Relaxed structures from a DFT study of interstitial Li near the interface of amorphous Al2O3 on amorphous InGaZn4O7

They can include metastable forms and reference structures, such as a clean host or a free molecule. Learned potentials proposed many of the starting structures, and made any amorphous part.

A periodic cell (Al52Ga11In11LiO155Zn44, charge +1), relaxed in r2SCAN:
274
Lattice="11 0 0 0 11 0 0 0 25.5228" pbc="T T T"
Al 3.612 1.342 0.038
Zn 3.521 4.351 0.046
Zn 0.551 1.315 0.214
O 5.471 3.835 0.174
O 8.57 7.753 0.198
Al 10.685 4.55 0.347
Zn 2.246 6.965 0.395
Zn 10.522 7.882 0.448
Zn 5.089 8.642 0.417
Ga 6.639 0.5 0.517
O 7.01 9.731 0.592
In 7.579 5.823 0.693
O 3.202 8.832 0.798
Zn 8.606 2.319 1.417
O 2.984 5.577 1.435
O 6.016 7.201 1.454
O 3.918 1.886 1.693
O 10.412 1.563 1.835
O 6.859 1.381 2.117
O 7.74 3.992 2.071
O 10.845 4.457 2.138
O 0.869 7.596 2.087
In 7.746 8.46 2.144
In 5.676 3.197 2.274
Zn 4.45 6.514 2.376
Zn 1.34 5.688 2.573
O 8.7 6.606 2.581
Zn 2.348 8.905 2.632
Zn 10.704 10.904 2.798
Ga 3.035 0.962 3.046
O 9.536 9.369 2.978
O 1.659 10.689 3.035
Zn 0.324 2.775 3.177
O 4.864 4.883 3.327
Zn 10.483 7.685 3.521
In 8.934 4.82 3.645
O 3.791 7.914 3.609
O 6.952 9.605 3.667
Zn 6.319 0.627 3.838
O 2.152 2.441 3.813
O 4.402 10.986 3.791
O 5.453 2.509 4.392
O 1.937 5.479 4.439
Zn 5.234 8.998 4.419
Ga 8.651 10.041 4.621
O 10.195 3.387 4.716
In 3.416 3.863 4.665
O 10.283 0.193 4.796
Zn 5.733 5.783 4.823
O 0.932 8.403 4.826
O 9.942 6.338 5.047
Zn 2.603 7.307 5.06
Zn 1.037 10.359 5.189
O 7.554 5.032 5.272
O 7.668 0.474 5.354
O 6.363 7.416 5.546
Zn 4.323 0.614 5.652
In 0.367 4.859 5.75
O 8.919 8.682 5.844
Zn 9.436 1.615 5.906
Ga 8.135 6.887 5.904
O 2.465 0.312 6.128
O 4.643 4.69 6.087
In 6.45 3.276 6.167
O 5.027 9.802 6.194
In 10.777 7.999 6.583
O 1.832 3.63 6.655
O 3.27 7.751 6.809
Zn 6.629 10.835 6.892
O 5.411 1.505 7.032
Zn 1.533 1.698 6.982
O 8.213 2.519 7.139
Zn 5.354 8.172 7.196
Zn 2.9 9.661 7.313
O 0.579 6.211 7.424
O 0.821 9.554 7.425
O 10.724 1.545 7.579
O 8.721 6.893 7.731
Zn 4.675 5.151 7.964
O 6.249 4.08 8.205
Zn 2.354 6.847 8.21
O 6.752 9.672 8.417
Zn 9.723 2.931 8.529
Ga 1.97 3.886 8.512
O 5.593 6.796 8.499
Zn 4.242 1.257 8.553
Zn 0.071 10.889 8.584
Zn 7.013 2.392 8.759
Zn 7.302 5.663 8.812
O 2.56 2.167 8.872
Zn 10.247 5.779 8.925
O 3.843 10.372 8.879
O 3.115 5.171 9.118
In 8.334 8.534 9.098
O 8.798 4.524 9.344
O 0.401 4.064 9.427
O 9.517 10.177 9.63
O 5.705 1.467 9.911
O 2.365 7.755 9.851
Zn 5.68 10.295 10.038
O 8.594 2.109 10.075
O 10.43 7.205 10.231
O 1.116 0.031 10.252
Zn 5.511 7.319 10.345
O 7.51 7.124 10.393
In 2.813 9.678 10.607
Ga 8.538 0.407 10.704
In 2.132 1.765 10.944
Ga 1.07 7.306 11.041
Ga 8.414 3.761 11.092
Zn 3.443 5.173 11.185
O 4.736 8.9 11.161
Zn 10.761 9.986 11.342
O 7.163 10.427 11.314
Ga 5.401 2.555 11.35
O 6.6 3.975 11.369
Zn 0.362 4.455 11.389
O 3.692 3.254 11.491
O 3.503 0.388 11.719
Zn 8.947 6.998 11.697
O 9.566 5.031 11.857
O 4.905 6.206 11.912
O 1.208 8.859 12.022
O 0.645 2.671 12.11
O 1.671 5.817 12.065
O 9.643 0.36 12.213
O 9.402 8.681 12.58
Zn 6.437 5.4 12.765
Zn 4.669 7.962 12.847
O 8.471 2.735 12.903
Ga 10.138 1.948 13.044
Zn 7.982 9.893 12.979
O 5.633 1.706 13.111
Al 4.101 0.638 13.329
O 7.935 6.34 13.643
Zn 10.976 8.64 13.652
Zn 9.602 5.381 13.814
O 3.013 7.569 13.949
Zn 4.29 3.311 14.024
Al 1.945 6.106 14.013
Ga 7.101 2.513 14.102
Zn 1.496 2.797 14.101
O 3.112 1.75 14.168
O 2.762 4.503 14.233
O 0.198 6.785 14.244
O 4.175 10.108 14.23
O 6.163 4.146 14.346
O 5.948 8.153 14.333
O 10.66 3.952 14.384
O 0.057 1.407 14.475
O 7.17 10.468 14.616
O 1.14 9.791 14.696
Al 2.748 9.128 14.792
Al 7.436 7.359 15.035
Al 5.652 9.755 15.28
Li 4.453 7.296 15.394
Al 0.285 0.096 15.537
O 7.737 1.845 15.734
O 8.901 7.891 15.895
Al 8.046 0.129 15.976
O 1.759 5.939 15.971
O 9.672 10.452 15.95
O 4.588 3.253 16.146
Al 10.779 3.835 16.107
Al 5.895 4.734 16.103
Al 0.196 6.725 16.059
Al 2.888 4.436 16.151
O 4.294 5.688 16.198
O 1.49 3.239 16.271
O 6.705 6.372 16.288
O 3.196 8.686 16.411
O 5.324 0.163 16.54
O 10.097 5.471 16.631
O 6.218 8.857 16.752
O 0.905 0.529 17.043
O 7.422 4.152 16.969
O 0.359 8.236 16.999
Al 9.729 8.985 16.96
Al 4.835 1.783 17.101
O 9.844 2.905 17.212
Al 1.621 1.981 17.541
Al 7.98 2.518 17.487
Al 8.584 5.335 17.596
Al 2.007 8.683 17.704
O 7.705 10.937 17.725
Al 3.598 6.183 17.781
O 3.292 1.514 17.942
Al 6.436 7.431 17.879
O 3.025 4.552 18.026
Al 6.046 10.205 17.998
O 6.178 2.326 18.186
O 5.111 6.446 18.605
O 7.808 6.565 18.61
O 2.474 7.229 18.58
O 9.496 9.395 18.675
O 2.22 10.004 18.825
O 8.798 1.848 19.035
O 1.079 2.863 18.969
Al 10.198 3.026 19.103
O 9.181 4.53 19.126
O 5.996 8.779 19.134
Al 8.938 0.092 19.235
O 5.091 0.106 19.33
Al 3.328 0.312 19.25
Al 2.488 4.064 19.642
Al 5.784 3.03 19.735
O 1.125 5.299 20.046
O 6.507 4.607 20.128
Al 10.004 8.456 20.072
O 3.985 3.023 20.157
Al 8.213 5.577 20.2
O 0.731 8.378 20.155
O 10.672 0.233 20.264
Al 5.253 5.832 20.254
Al 1.993 6.973 20.326
Al 1.175 10.118 20.41
O 9.386 6.929 20.505
Al 5.051 8.576 20.614
O 7.766 10.768 20.56
O 3.58 5.514 20.651
O 2.454 0.377 20.789
Al 6.115 0.275 20.87
O 10.492 3.027 20.949
O 3.318 8.279 20.981
O 5.976 2.005 21.161
O 5.886 7.116 21.27
Al 0.491 4.405 21.413
O 9.507 9.146 21.644
Al 10.737 1.422 21.664
O 5.303 9.932 21.681
Al 4.362 2.557 21.879
O 2.116 3.778 21.977
O 8.342 5.536 22.061
O 1.82 6.621 22.14
Al 9.026 7.282 22.221
Al 8.418 10.46 22.237
O 0.952 10.035 22.361
O 9.23 1.111 22.522
Al 3.254 5.299 22.514
Al 2.353 0.282 22.579
O 3.986 1.091 22.77
O 4.715 4.048 22.816
Al 2.968 8.033 22.764
O 1.076 1.592 22.908
O 6.845 0.276 23.018
O 10.746 4.815 22.975
O 7.636 7.912 23.059
O 4.202 6.784 23.178
Al 5.973 7.196 23.155
O 10.436 7.479 23.303
O 7.532 3.353 23.417
Al 8.927 4.563 23.372
Al 10.63 9.29 23.396
Al 5.072 10.524 23.409
O 3.255 9.812 23.495
Al 7.897 1.633 23.559
Al 1.625 3.23 23.735
Al 0.812 6.335 23.675
O 8.984 9.934 23.904
Al 6.023 4.189 24.035
O 2.252 5.043 24.071
O 5.743 8.84 24.127
O 1.938 7.834 24.242
O 6.527 5.848 24.26
Al 7.716 8.889 24.582
O 3.016 2.706 24.707
Al 2.123 9.552 25.022
O 5.041 0.392 25.1
O 0.387 3.132 25.088
O 0.305 9.52 25.105
O 9.065 4.708 25.151
O 8.023 1.459 25.285
O 0.345 6.119 25.442
O 2.171 0.307 25.503

A periodic cell (Al52Ga11In11LiO155Zn44, net moment 1 μB), relaxed in r2SCAN:
274
Lattice="11 0 0 0 11 0 0 0 25.5228" pbc="T T T"
Al 3.623 1.353 0.043
Zn 3.563 4.389 0.056
Zn 0.556 1.329 0.229
O 5.511 3.88 0.164
O 8.564 7.753 0.174
Al 10.684 4.57 0.354
Zn 2.232 6.981 0.408
Zn 5.086 8.632 0.396
Ga 6.639 0.497 0.522
Zn 10.512 7.893 0.458
O 7.006 9.727 0.591
In 7.561 5.805 0.679
O 3.204 8.85 0.797
Zn 8.612 2.3 1.434
O 2.99 5.595 1.443
O 6.004 7.195 1.43
O 3.95 1.867 1.699
O 10.412 1.541 1.832
O 6.868 1.36 2.127
O 7.741 3.973 2.061
O 10.85 4.459 2.14
O 0.875 7.592 2.081
In 7.742 8.44 2.139
In 5.686 3.186 2.29
Zn 4.465 6.502 2.394
O 8.683 6.576 2.546
Zn 1.354 5.676 2.594
Zn 2.363 8.889 2.649
Zn 10.703 10.885 2.808
O 9.539 9.336 2.985
O 1.668 10.676 3.027
Ga 3.05 0.948 3.052
Zn 0.324 2.766 3.176
O 4.867 4.864 3.343
Zn 10.499 7.662 3.527
In 8.93 4.804 3.64
O 3.797 7.895 3.626
O 6.957 9.561 3.685
Zn 6.334 0.593 3.844
O 2.154 2.423 3.801
O 4.414 10.959 3.792
O 5.454 2.474 4.414
O 1.934 5.46 4.46
Zn 5.237 8.973 4.451
Ga 8.662 9.995 4.643
O 10.181 3.352 4.71
In 3.408 3.84 4.694
O 10.291 0.151 4.803
Zn 5.731 5.769 4.846
O 0.96 8.392 4.822
O 9.938 6.332 5.037
Zn 2.619 7.273 5.085
Zn 1.07 10.351 5.17
O 7.554 5.013 5.274
O 7.672 0.427 5.368
Zn 4.342 0.616 5.649
O 6.362 7.397 5.593
In 0.354 4.824 5.769
Zn 9.437 1.594 5.89
Ga 8.142 6.856 5.923
O 8.925 8.659 5.9
O 2.484 0.298 6.129
O 4.654 4.668 6.108
In 6.457 3.255 6.176
O 4.995 9.774 6.223
In 10.813 7.994 6.579
O 1.859 3.599 6.663
O 3.292 7.697 6.839
Zn 6.628 10.778 6.898
Zn 1.524 1.671 6.977
O 5.438 1.462 7.064
O 8.21 2.483 7.139
Zn 5.365 8.125 7.244
Zn 2.94 9.634 7.3
O 0.574 6.197 7.44
O 0.872 9.517 7.454
O 10.72 1.494 7.576
O 8.668 6.805 7.76
Zn 4.66 5.106 7.987
O 6.229 4.019 8.234
Zn 2.353 6.803 8.231
O 6.724 9.58 8.411
Zn 9.705 2.881 8.511
Ga 1.98 3.843 8.525
Zn 4.233 1.214 8.553
O 5.565 6.74 8.579
Zn 0.059 10.841 8.578
Zn 6.986 2.313 8.75
Zn 7.282 5.596 8.825
O 2.563 2.123 8.897
Zn 10.227 5.731 8.906
O 3.848 10.328 8.913
In 8.31 8.451 9.108
O 3.117 5.118 9.179
O 0.391 4.013 9.406
O 8.788 4.462 9.353
O 9.492 10.105 9.621
O 5.681 1.403 9.941
O 2.376 7.679 9.893
Zn 5.663 10.232 10.02
O 8.56 2.026 10.071
O 10.413 7.145 10.243
O 1.12 10.97 10.244
Zn 5.501 7.233 10.435
O 7.492 7.059 10.462
In 2.793 9.616 10.616
Ga 8.513 0.322 10.724
In 2.138 1.692 10.953
Ga 8.423 3.675 11.075
Ga 1.053 7.241 11.052
Zn 3.451 5.124 11.238
O 4.725 8.84 11.176
Zn 0.363 4.377 11.347
Zn 10.736 9.899 11.296
O 7.126 10.352 11.325
Ga 5.39 2.482 11.382
O 6.607 3.894 11.385
O 3.691 3.194 11.544
Zn 8.976 6.947 11.721
O 3.456 0.292 11.807
O 9.576 4.943 11.844
O 1.178 8.804 12.023
O 9.691 0.306 12.145
O 0.673 2.62 12.129
O 1.636 5.747 12.077
O 4.889 6.155 12.146
O 9.37 8.644 12.627
Zn 6.546 5.317 12.74
O 8.512 2.682 12.939
Zn 4.746 8.077 12.919
Ga 10.164 1.835 13.002
Zn 7.766 9.639 13.001
O 5.597 1.648 13.162
Al 4.062 0.529 13.41
O 8.01 6.239 13.644
Zn 10.986 8.672 13.655
Zn 9.637 5.252 13.786
O 3.018 7.448 13.914
Al 1.817 6.043 13.992
Ga 7.117 2.446 14.115
Zn 1.502 2.74 14.121
Zn 4.303 3.183 14.07
O 6.321 8.328 14.123
O 2.852 4.531 14.205
Li 4.269 5.982 14.164
O 0.145 6.791 14.21
O 3.099 1.655 14.269
O 6.18 4.105 14.347
O 4.212 9.959 14.314
O 0.085 1.317 14.444
O 10.824 3.981 14.421
O 7.208 10.648 14.6
O 1.251 9.674 14.794
Al 2.831 8.887 14.934
Al 7.573 7.331 14.988
Al 5.786 9.774 15.263
Al 0.362 0.033 15.536
O 7.794 1.905 15.772
O 1.708 5.946 15.926
O 9.046 7.84 15.867
O 9.716 10.435 15.948
Al 8.129 0.195 15.974
O 4.352 5.723 16.003
Al 0.112 6.778 16.026
Al 2.948 4.458 16.142
Al 5.928 4.764 16.092
O 4.603 3.26 16.163
Al 10.861 3.89 16.153
O 6.79 6.392 16.233
O 1.563 3.239 16.256
O 5.325 0.166 16.548
O 10.099 5.48 16.645
O 3.17 8.383 16.58
O 6.362 8.907 16.706
O 0.922 0.534 17.044
O 7.42 4.178 16.994
Al 9.732 8.997 16.982
Al 4.857 1.792 17.119
O 0.341 8.236 17.054
O 9.891 2.939 17.217
Al 1.644 1.987 17.526
Al 7.998 2.555 17.512
Al 3.542 6.514 17.451
Al 8.576 5.373 17.588
O 7.742 0.003 17.719
Al 6.436 7.467 17.808
Al 1.92 8.663 17.839
O 3.307 1.531 17.946
O 3.07 4.766 17.919
Al 6.086 10.252 17.989
O 6.191 2.347 18.201
O 5.049 6.542 18.444
O 7.79 6.608 18.585
O 2.428 7.21 18.636
O 9.483 9.434 18.681
O 2.234 10.046 18.84
O 1.118 2.95 18.907
O 8.829 1.898 19.048
Al 10.228 3.083 19.095
O 9.174 4.57 19.127
O 5.977 8.819 19.082
Al 8.952 0.142 19.243
O 5.109 0.145 19.334
Al 3.347 0.347 19.268
Al 2.522 4.199 19.484
Al 5.756 3.096 19.724
O 3.954 3.114 20.088
O 6.467 4.69 20.062
O 1.139 5.297 20.067
Al 5.205 5.926 20.101
O 0.736 8.416 20.14
Al 10.008 8.503 20.076
Al 8.188 5.624 20.183
O 10.683 0.256 20.263
Al 2.027 6.966 20.347
Al 1.189 10.149 20.433
O 9.351 6.989 20.481
O 3.573 5.582 20.631
Al 5.045 8.641 20.584
O 7.766 10.819 20.556
O 2.455 0.423 20.799
Al 6.117 0.35 20.894
O 10.55 3.026 20.93
O 3.313 8.336 20.985
O 5.91 2.076 21.152
O 5.867 7.157 21.196
Al 0.578 4.363 21.427
O 9.523 9.19 21.649
Al 10.75 1.432 21.674
O 5.301 9.982 21.668
Al 4.25 2.639 21.846
O 2.2 3.756 22.037
O 8.37 5.552 22.042
O 1.835 6.641 22.146
Al 9.034 7.299 22.207
Al 8.414 10.487 22.234
O 0.953 10.069 22.366
O 9.237 1.135 22.525
Al 3.289 5.334 22.518
Al 2.354 0.32 22.598
O 3.969 1.147 22.766
O 4.721 4.091 22.804
Al 2.978 8.069 22.765
O 1.072 1.62 22.931
O 6.839 0.326 22.981
O 10.788 4.806 22.962
O 7.635 7.945 23.014
Al 5.98 7.218 23.101
O 4.216 6.827 23.159
O 10.445 7.494 23.282
O 7.552 3.377 23.396
Al 8.956 4.577 23.354
Al 10.623 9.31 23.395
Al 5.07 10.558 23.399
O 3.26 9.843 23.493
Al 7.901 1.66 23.56
Al 0.827 6.353 23.674
Al 1.648 3.262 23.779
O 8.967 9.952 23.902
Al 6.037 4.214 24.006
O 2.277 5.084 24.085
O 5.754 8.867 24.105
O 6.54 5.876 24.213
O 1.948 7.859 24.242
Al 7.706 8.891 24.571
O 3.036 2.739 24.745
Al 2.123 9.568 25.027
O 5.05 0.412 25.083
O 0.402 3.154 25.11
O 9.076 4.725 25.13
O 0.3 9.531 25.1
O 8.01 1.47 25.282
O 0.341 6.138 25.432
O 2.176 0.327 25.485

A periodic cell (Al52Ga11In11LiO155Zn44, net moment 1 μB), relaxed in r2SCAN:
274
Lattice="11 0 0 0 11 0 0 0 25.5228" pbc="T T T"
Al 3.606 1.341 0.024
Zn 3.511 4.348 0.05
Zn 0.545 1.316 0.225
O 5.458 3.826 0.163
O 8.564 7.751 0.192
Al 10.677 4.546 0.343
Zn 2.221 6.976 0.418
Zn 5.08 8.636 0.423
Ga 6.628 0.495 0.519
Zn 10.51 7.876 0.467
O 7.005 9.727 0.592
In 7.57 5.813 0.702
O 3.192 8.841 0.796
Zn 8.597 2.309 1.425
O 2.977 5.576 1.43
O 6.003 7.199 1.447
O 3.909 1.878 1.678
O 10.4 1.548 1.825
O 6.848 1.374 2.114
O 7.721 3.981 2.061
O 10.841 4.446 2.128
O 0.869 7.586 2.079
In 7.74 8.45 2.151
In 5.659 3.189 2.281
Zn 4.446 6.503 2.384
Zn 1.337 5.666 2.586
O 8.678 6.582 2.555
Zn 2.346 8.901 2.647
Zn 10.701 10.896 2.806
Ga 3.033 0.959 3.045
O 9.536 9.35 2.986
O 1.658 10.687 3.013
Zn 0.316 2.764 3.177
O 4.855 4.872 3.334
Zn 10.498 7.68 3.53
In 8.924 4.806 3.639
O 3.791 7.909 3.609
O 6.957 9.6 3.675
Zn 6.331 0.615 3.836
O 2.146 2.437 3.802
O 4.408 10.974 3.769
O 5.434 2.487 4.408
O 1.926 5.479 4.449
Zn 5.222 9.012 4.417
Ga 8.659 10.033 4.637
O 10.179 3.37 4.71
In 3.4 3.858 4.694
O 10.289 0.184 4.798
Zn 5.733 5.788 4.822
O 0.95 8.414 4.817
O 9.932 6.353 5.03
Zn 2.608 7.294 5.068
Zn 1.052 10.371 5.201
O 7.55 5.028 5.268
O 7.675 0.475 5.353
O 6.373 7.424 5.54
Zn 4.348 0.665 5.623
In 0.349 4.852 5.763
Zn 9.443 1.632 5.891
Ga 8.146 6.885 5.899
O 8.922 8.696 5.889
O 2.493 0.339 6.109
O 4.657 4.696 6.094
In 6.457 3.284 6.17
O 5.014 9.818 6.196
In 10.804 8.02 6.581
O 1.86 3.636 6.653
O 3.289 7.751 6.809
Zn 6.63 10.841 6.89
O 5.431 1.512 7.046
Zn 1.538 1.709 6.967
O 8.219 2.521 7.144
Zn 5.364 8.167 7.181
Zn 2.954 9.682 7.281
O 0.589 6.23 7.428
O 0.862 9.579 7.409
O 10.734 1.55 7.574
O 8.704 6.855 7.73
Zn 4.68 5.156 7.968
O 6.251 4.077 8.223
Zn 2.365 6.856 8.211
O 6.75 9.679 8.416
Zn 4.245 1.266 8.548
Zn 9.727 2.94 8.516
Ga 1.979 3.892 8.512
O 5.596 6.802 8.503
Zn 0.083 10.894 8.573
Zn 7.015 2.38 8.753
Zn 7.306 5.658 8.808
O 2.572 2.178 8.894
Zn 10.254 5.779 8.911
O 3.855 10.381 8.886
O 3.124 5.173 9.135
In 8.335 8.524 9.051
O 0.413 4.067 9.434
O 8.806 4.525 9.359
O 9.522 10.164 9.621
O 5.705 1.469 9.918
O 2.386 7.751 9.864
Zn 5.682 10.297 10.034
O 8.605 2.104 10.079
O 10.448 7.193 10.236
O 1.116 0.03 10.255
Zn 5.52 7.331 10.344
O 7.517 7.138 10.391
In 2.816 9.683 10.6
Ga 8.539 0.394 10.686
In 2.132 1.768 10.947
Ga 1.087 7.296 11.045
Ga 8.426 3.758 11.091
Zn 3.453 5.176 11.178
O 4.738 8.907 11.169
Zn 10.758 9.958 11.315
O 7.154 10.445 11.323
Ga 5.413 2.551 11.356
O 6.614 3.967 11.389
Zn 0.364 4.458 11.386
O 3.71 3.26 11.551
O 3.494 0.39 11.732
Zn 8.96 6.997 11.676
O 9.571 5.031 11.869
O 4.914 6.208 11.916
O 1.209 8.855 12.025
O 0.642 2.668 12.117
O 1.679 5.814 12.083
O 9.643 0.332 12.203
O 9.397 8.668 12.592
Zn 6.449 5.404 12.763
Zn 4.666 7.961 12.846
O 8.488 2.732 12.921
Ga 10.139 1.912 13.019
Zn 7.98 9.889 12.973
O 5.633 1.701 13.124
Al 4.092 0.646 13.34
Zn 10.979 8.648 13.648
O 7.936 6.334 13.659
Zn 9.608 5.389 13.816
Zn 4.277 3.326 13.967
Al 1.945 6.108 14.018
O 3.015 7.574 13.959
Ga 7.102 2.513 14.103
Zn 1.482 2.811 14.102
O 3.102 1.76 14.178
O 2.763 4.512 14.247
O 4.17 10.115 14.24
O 6.16 4.145 14.345
O 0.213 6.805 14.267
O 5.946 8.156 14.334
O 10.71 4.006 14.406
O 0.033 1.427 14.487
O 7.172 10.463 14.621
O 1.139 9.808 14.695
Al 2.743 9.134 14.794
Al 7.431 7.36 15.034
Al 5.65 9.758 15.279
Li 4.453 7.303 15.394
Al 0.282 0.109 15.537
O 7.735 1.845 15.742
O 8.875 7.909 15.91
Al 8.043 0.129 15.979
O 1.776 5.942 16.001
O 9.673 10.462 15.958
O 4.581 3.258 16.145
Al 10.796 3.86 16.123
Al 5.892 4.736 16.095
Al 0.216 6.729 16.075
Al 2.907 4.422 16.152
O 4.299 5.692 16.197
O 1.498 3.241 16.284
O 6.705 6.374 16.292
O 3.183 8.691 16.416
O 5.323 0.17 16.542
O 10.101 5.492 16.654
O 6.181 8.856 16.757
O 0.904 0.534 17.044
O 7.421 4.157 16.963
O 0.354 8.247 17.004
Al 9.724 8.993 16.961
Al 4.833 1.789 17.097
O 9.847 2.923 17.211
Al 1.622 1.983 17.547
Al 7.981 2.529 17.481
Al 8.575 5.347 17.596
Al 1.998 8.693 17.71
O 7.699 10.921 17.726
Al 3.576 6.191 17.766
O 3.292 1.515 17.945
Al 6.422 7.434 17.878
O 3.032 4.553 18.034
Al 6.036 10.207 18.001
O 6.177 2.329 18.183
O 5.088 6.462 18.603
O 7.792 6.567 18.616
O 2.46 7.234 18.581
O 9.497 9.397 18.678
O 2.215 10.012 18.831
O 8.799 1.844 19.02
O 1.076 2.866 18.974
Al 10.193 3.031 19.099
O 9.165 4.529 19.126
O 6 8.783 19.14
Al 8.932 0.09 19.232
O 5.088 0.108 19.337
Al 3.326 0.318 19.259
Al 2.487 4.07 19.65
Al 5.776 3.028 19.732
O 1.114 5.304 20.041
O 6.493 4.608 20.119
Al 10 8.456 20.073
O 3.978 3.017 20.158
Al 8.2 5.58 20.199
Al 5.24 5.834 20.244
O 0.727 8.383 20.159
O 10.667 0.237 20.264
Al 1.987 6.975 20.326
Al 1.169 10.123 20.417
O 9.382 6.928 20.501
O 3.57 5.511 20.648
Al 5.048 8.573 20.613
O 7.764 10.773 20.558
O 2.449 0.376 20.796
Al 6.114 0.275 20.883
O 10.479 3.031 20.943
O 3.315 8.276 20.979
O 5.974 2.007 21.159
O 5.881 7.11 21.266
Al 0.479 4.409 21.407
O 9.498 9.146 21.64
Al 10.73 1.427 21.662
O 5.299 9.927 21.681
Al 4.36 2.554 21.879
O 2.105 3.781 21.963
O 8.331 5.538 22.056
O 1.814 6.622 22.136
Al 9.02 7.283 22.218
Al 8.415 10.461 22.236
O 0.94 10.039 22.366
O 9.224 1.113 22.521
Al 3.247 5.297 22.512
Al 2.345 0.283 22.588
O 3.983 1.087 22.766
O 4.708 4.047 22.808
Al 2.965 8.029 22.765
O 1.07 1.599 22.896
O 6.838 0.276 23.003
O 10.735 4.818 22.965
O 7.629 7.914 23.054
O 4.198 6.779 23.171
Al 5.969 7.192 23.155
O 10.433 7.479 23.293
O 7.523 3.352 23.407
Al 8.915 4.566 23.37
Al 10.624 9.287 23.404
Al 5.065 10.514 23.409
O 3.251 9.803 23.486
Al 7.888 1.633 23.557
Al 1.617 3.231 23.73
Al 0.808 6.335 23.676
O 8.976 9.933 23.901
Al 6.014 4.187 24.034
O 2.242 5.039 24.061
O 5.736 8.835 24.127
O 1.937 7.827 24.243
O 6.524 5.844 24.252
Al 7.71 8.885 24.585
O 3.015 2.708 24.692
Al 2.116 9.548 25.02
O 5.034 0.386 25.09
O 0.382 3.131 25.078
O 9.058 4.705 25.143
O 0.298 9.508 25.106
O 8.007 1.456 25.28
O 0.334 6.116 25.434
O 2.161 0.312 25.456
